Computed values

rev-vdW-DF2 predicts that 5-atom aluminum nucleus on α-cristobalite SiO₂(101) bearing 4.9 single (non-geminal) silanols per nm² (lowest total energy among the structures sampled, no cluster-surface reaction) (remark: the same calculation in r2SCAN+rVV10 missed its lab check; may include a change of the surface itself; rests on an intact structure that is metastable against reacting with the surface) has an energy to detach one atom as an isolated adatom of 1.85 eV.
r2SCAN+rVV10 predicts that Co_6 on Si(111):CH₃, one CH₃ per outermost Si atom (lowest total energy among the structures sampled, no cluster-surface reaction) (remark: this method missed its lab check; an atom lies within the surface; may include a change of the surface itself; includes the cost of raising sunken adatoms to the surface; a larger cell may hold a lower, longer shape; rests on an intact structure that is metastable against reacting with the surface) has an energy to detach one atom as an isolated adatom of -2.04 eV.
DFT-PBEsol gives a supported Mo_6 cluster on bare α-Al₂O₃(0001) (lowest total energy among the structures sampled, no cluster-surface reaction) (remark: the same calculation in r2SCAN+rVV10 missed its lab check; the program warned about an electronic state) an energy to detach one atom as an isolated adatom of 4.02 eV.
r2SCAN+rVV10 predicts that a 3-atom Ta cluster on monolayer WS2 (lowest form found, unreacted with the surface) (remark: this method missed its lab check; a much lower form may have been missed; rests on an intact structure that is metastable against reacting with the surface) has an energy to detach one atom as an isolated adatom of 4.73 eV.
r2SCAN+rVV10 predicts that Ta_5 on clean TiN(100) (lowest total energy among the structures sampled, no cluster-surface reaction) (remark: this method missed its lab check; the program warned about an electronic state) has an energy to detach one atom as an isolated adatom of 2.10 eV.
r2SCAN+rVV10 predicts that Ru_5 cluster adsorbed on a freestanding MoS₂ monolayer with a top-side S vacancy concentration of 1/16 (lowest total energy among the structures sampled, no cluster-surface reaction) (remark: this method missed its lab check; each separated part has a vacancy of its own; rests on an intact structure that is metastable against reacting with the surface) has an energy to detach one atom as an isolated adatom of -0.15 eV.
DFT-PBEsol predicts that Ir6/Ag(111) (lowest total energy among the structures sampled, no cluster-surface reaction) (remark: the same calculation in r2SCAN+rVV10 missed its lab check; rests on an intact structure that is metastable against reacting with the surface; the program warned about an electronic state) has an energy to detach one atom as an isolated adatom of 3.33 eV.
rev-vdW-DF2 gives a 6-atom Au cluster on bare GaAs(110) (lowest form found, unreacted with the surface) (remark: the same calculation in r2SCAN+rVV10 missed its lab check; may include a change of the surface itself; a larger cell may hold a lower, longer shape; the flat form isn't level) an energy to detach one atom as an isolated adatom of 0.99 eV.
rev-vdW-DF2 predicts that Al_6/graphene (lowest total energy among the structures sampled, no cluster-surface reaction) (remark: the same calculation in r2SCAN+rVV10 missed its lab check; a larger cell may hold a lower, longer shape; the program warned about an electronic state) has an energy to detach one atom as an isolated adatom of 1.63 eV.
RPBE predicts that a 6-atom Pt cluster on bare TaC(100) (lowest form found, unreacted with the surface) (remark: the same calculation in r2SCAN+rVV10 missed its lab check; a larger cell may hold a lower, longer shape) has an energy to detach one atom as an isolated adatom of 0.44 eV.
rev-vdW-DF2 gives Cu_3 on β-Si₃N₄(101̄0) (4.5 NH₂ nm⁻² and 4.5 NH nm⁻²) (lowest total energy among the structures sampled, no cluster-surface reaction) (remark: the same calculation in r2SCAN+rVV10 missed its lab check; may include a change of the surface itself; an atom lies within the surface) an energy to detach one atom as an isolated adatom of 1.02 eV.
DFT-PBEsol gives ZnO(101̄0)-supported Pt_5 (clean surface, wurtzite phase) (lowest total energy among the structures sampled, no cluster-surface reaction) (remark: the same calculation in r2SCAN+rVV10 missed its lab check; rests on an intact structure that is metastable against reacting with the surface) an energy to detach one atom as an isolated adatom of 2.26 eV and an energy to split into adsorbed clusters of 3 and 2 atoms of 2.82 eV.
RPBE gives Mo5/Rh(111) (lowest total energy among the structures sampled, no cluster-surface reaction) (remark: the same calculation in r2SCAN+rVV10 missed its lab check; rests on an intact structure that is metastable against reacting with the surface) an energy to detach one atom as an isolated adatom of 0.51 eV.
rev-vdW-DF2 predicts that a 3-atom Cu cluster on bare bixbyite In2O3(111) (lowest total energy among the structures sampled, no cluster-surface reaction) (remark: the same calculation in r2SCAN+rVV10 missed its lab check; rests on an intact structure that is metastable against reacting with the surface) has an energy to detach one atom as an isolated adatom of 0.48 eV.
r2SCAN+rVV10 gives Bi6/Mo(110) (lowest total energy among the structures sampled, no cluster-surface reaction) (remark: this method missed its lab check; a larger cell may hold a lower, longer shape) an energy to detach one atom as an isolated adatom of 0.16 eV.
RPBE gives Ti_5 on clean ZrN(100) (lowest total energy among the structures sampled, no cluster-surface reaction) (remark: the same calculation in r2SCAN+rVV10 missed its lab check; the program warned about an electronic state) an energy to detach one atom as an isolated adatom of 1.18 eV.